DFT results

| Compound | Method | Result |
|---|---|---|
| reaction Mo(CH2CHCH2)Cp(CO)2* + O* → Mo(CH2CCH2)Cp(CO)2* + OH* on Mo(111) | rev-vdW-DF2 | C-H distance in the transition state (breaking bond) 1.37 Å; H-O distance in the transition state (forming bond) 1.30 Å; magnitude of the transition state's imaginary frequency (rigid slab) 1302 cm-1; net Bader charge on the adsorbate in the transition state -3.00 e; zero-point correction to the forward barrier -0.07 eV |
| the reaction cyclo[C(C(CH3)2)CH(O)CHC(CH2)CHCH]* → cyclo[C(C(CH2)(CH3))CH(O)CHC(CH2)CHCH]* + H* on Ru(0001) | rev-vdW-DF2 | C-H distance in the transition state (breaking bond) 1.39 Å; magnitude of the transition state's imaginary frequency (rigid slab) 590 cm-1; net Bader charge on the adsorbate in the transition state -1.01 e; zero-point correction to the forward barrier -0.13 eV |